Simulation summary

Task: estimate the TASK result for the AlCuAuMn (110) surface (F$\bar{4}$3m) (8.6 Å film).
Answer: vacuum work function 4.30 eV

Q: What does MS0 give for the Si$_2$C (100) surface (I$\bar{4}$m2) (6.5 Å film) (remark: doubtful: the k-mesh, or the interpolation on it, may be too coarse)?
A: The vacuum work function is 4.58 eV.

Q: What does SOGGA give for the η-Sn$_4$Au (010) surface (Ccce) (5.9 Å film)?
A: The vacuum work function is 3.72 eV.

Q: What does r2SCAN meta-GGA give for the (11-20) surface of Hf2TiVN4 (R-3m) (7.7 Å film) (remark: doubtful)?
A: The vacuum work function is 3.54 eV.

Q: What does WC give for the (010) surface of Au2Ag6Sb (Immm) (17.4 Å film)?
A: The vacuum work function is 3.99 eV.

Task: estimate the DFT (PBEsol) result for the PtCo$_2$ (001) surface (I4$_1$/amd) (21.9 Å film).
Answer: vacuum work function 5.15 eV

Q: What does r2SCAN+D3(BJ)-ATM give for the In$_2$IrBa (110) surface (Cmcm) (8.2 Å film)?
A: The vacuum work function is 3.80 eV.

Task: estimate the DFT-LDA result for the Sc$_3$Sb$_2$S (11$\bar{2}$0) surface (P$\bar{3}$m1) (3.9 Å film).
Answer: vacuum work function 3.85 eV